{"compound": "Si on Al's site near the interface of amorphous Al2O3 on amorphous SiO2", "system": "1.7 Å into the amorphous Al2O3 from interface 2, at a site bonded to 4 O", "method": "HISS", "remark": "one site in one model; a metastable level in HSE06; includes a wider rearrangement of the stack; not converged with the cell's size; an unsure charge correction; the same calculation in HSE06 missed its lab check", "thermodynamic transition level ε(0/-1) relative to the valence band maximum of amorphous Al2O3 [eV]": 4.38}